A nitrogen substitutional on sulfur paired with a hydrogen interstitial in 2H-WS2 was studied in HSE06, where its net spin moment (charge 0) equals 0 μB.

Within DD-RSH-CAM, a sulfur substitutional on fluorine in triclinic C17H10AgF5N4O2 (P-1) (site 2i at 0.39 0.67 0.2) is found to have a transition level above valence band (+1/0) of 1.76 eV, a transition level below conduction band (+1/0) of 2.83 eV, a transition level above valence band (0/-1) of 2.84 eV and a transition level below conduction band (0/-1) of 1.76 eV.

Within r2SCAN, a (102)-oriented surface of Egyptian blue (CaCuSi4O10) (O-terminated, with O and Cu beneath, from the bulk band edges) is found to have an ionization potential of 6.52 eV.

Within r2SCAN with HSE06 band edges, antisite sulfur on the selenium sublattice in monoclinic Mg6Se5S (C2/m) (site 4g at 0 0.33 0, in the growth that favours it most) is found to have a formation energy with Fermi level at valence band top (charge 0) of 0.05 eV.

Within r2SCAN+U, a trigonal Mn4B2S6O25(10-10) slab (P-3) (O-terminated, with O beneath, from the bulk band edges) is found to have an ionization potential of 7.81 eV.

an orthorhombic Cs2TlBr5(100) slab (Pnma) (Cs-terminated, with 3 Br beneath, from the bulk band edges) was studied in HSE06, where its ionization potential equals 6.40 eV.

a rhombohedral Y3Mg2TiS8(10-11) slab (R-3m) (terminated by a half layer of Y, with Mg beneath, from the bulk band edges) was studied in HSE06, where its ionization potential equals 4.97 eV.

Within r2SCAN+rVV10, tetragonal BaNiZn (P4/nmm) is found to have an exfoliation energy of 30.4 meV/Å², an exfoliation energy of 99 meV/atom, a layer states at Fermi level of 0.57 per eV per atom, a layer work function of 2.41 eV and a layer net moment of 0.08 μB per formula unit.

Within HSE06, a monoclinic Al2Te5(001) slab (C2/m) (terminated by a half layer of Te, with Te and AlTe beneath, from the bulk band edges) is found to have an ionization potential of 5.30 eV.

B on Si's site in Al2Si2O7 (C2/c) was studied in HSE06 (remark: further charges may be stable), where its transition level above valence band (0/-1) equals 1.72 eV and its transition level below conduction band (0/-1) equals 5.46 eV.

a hexagonal WCo7(10-11) slab (P-6m2) (terminated by 2 Co, with WCo beneath) was studied in r2SCAN, where its work function equals 4.47 eV.

Within HSE06, a monoclinic Ga2O3(20-1) slab (terminated by a half layer of Ga, with 2 O beneath, from the bulk band edges) is found to have an electron affinity of 4.29 eV. As measured, Ga2O3 (C2/m) has an electron affinity of 4 eV.